Computed values

With LDA, we obtain for TaSn₃Te₆Se₂ (Pm, no. 6) a DOS near EF (about ±0.4 eV) of 0.480 states/eV per atom.
Calculations on Hf4Se7Te (P3m1) with r²SCAN+D3(BJ) yield a DOS near EF (about ±0.4 eV) of 0.162 states/eV per atom.
With PBEsol, we obtain for Sb substituting for Ge (site 2 of 4) in Sc2Nb3Ge3 (Amm2) (1 in 12) a DOS near EF (about ±0.4 eV) of 0.546 states/eV per atom.
Calculations on a neutral Ni_Fe center (next to 4 Fe, 4 Ni and 4 Pd) in Fe₃PtPdNi₃ (P4mm, no. 99) (32-atom cell) with HSE06 yield a DOS near EF (about ±0.4 eV) of 0.373 states/eV per atom, a spin polarization near the Fermi level of -55.08 %, a total spin magnetic moment of the cell of 48.71 μB and a largest local spin magnetic moment μ_spin of 3.498 μB.
Calculations on ScZr₃S (Pm3̄m, no. 221) with PBEsol yield a DOS near EF (about ±0.4 eV) of 0.928 states/eV per atom, a Hill shear modulus of 58.14 GPa, a Young's modulus (Voigt–Reuss–Hill average) of 148.3 GPa, a second-order elastic constant C11 of 245.3 GPa, a second-order elastic constant C12 of 42.16 GPa and a second-order elastic constant C44 of 39.31 GPa.
Calculations on Ti₁₂Al₄C₇P (P6̄m2, no. 187) (far pair) with PBEsol yield a DOS near EF (about ±0.4 eV) of 0.343 states/eV per atom and a pair association energy (negative favors association) of -0.178 eV.
With HISS, we obtain for a W_Nb center in niobium digermanide (P3₂12, no. 153) (1 in 9) a DOS near EF (about ±0.4 eV) of 0.269 states/eV per atom.
With r²SCAN+D3(BJ)-ATM, we obtain for a neutral V_Ta center (site 3 of 3) in Hf₂Ta₃Mo₃C₈ (P1, no. 1) (32-atom cell) (remark: doubtful: the cells may differ in a second way, such as a distortion that only some of them made, so their differences needn't come from the stated change) a DOS near EF (about ±0.4 eV) of 0.248 states/eV per atom.
Calculations on a Cd_Au center (site 5 of 6) in LaAu₁₀Ag₂ (P1̄, no. 2) (1 in 20) with mBEEF yield a DOS near EF (about ±0.4 eV) of 0.307 states/eV per atom.
With r2SCAN, we obtain for a Zr_Ti center (site 2 of 2) in HfTi₄NbN₆ (P4/mmm, no. 123) (1 in 16) a DOS near EF (about ±0.4 eV) of 0.403 states/eV per atom.
Calculations on MgCoZn₁₁ (P1̄, no. 2) with v2-sregTM yield a DOS near EF (about ±0.4 eV) of 0.349 states/eV per atom.
With PBEsol, we obtain for a neutral Zn-on-Co antisite (next to 6 Co, 5 Si and 2 Zn) in Co4ZnSi3 (R3) (32-atom cell) a DOS near EF (about ±0.4 eV) of 0.622 states/eV per atom, a spin polarization near the Fermi level of -18.39 %, a total spin magnetic moment of the cell of 3.845 μB and a largest local spin magnetic moment μ_spin of 0.389 μB.
Calculations on Ti₂MnTe₆ (P3̄m1, no. 164) with rVV10 yield a DOS near EF (about ±0.4 eV) of 0.611 states/eV per atom, a spin polarization near the Fermi level of -5.65 % and a largest local spin magnetic moment μ_spin of 2.998 μB.
Calculations on Ir₃Si (I4/mcm, no. 140) with optPBE-vdW yield a DOS near EF (about ±0.4 eV) of 0.649 states/eV per atom.
Calculations on a Ge_Sb center in CsNaCd₂Sb₂ (P3̄m1, no. 164) (1 in 8) with HSE06 yield a DOS near EF (about ±0.4 eV) of 0.227 states/eV per atom.
With r2SCAN, we obtain for a neutral V_Mo center (3-fold site) in Nb₂MoAlC₂ (P3m1, no. 156) (48-atom cell) a DOS near EF (about ±0.4 eV) of 0.390 states/eV per atom.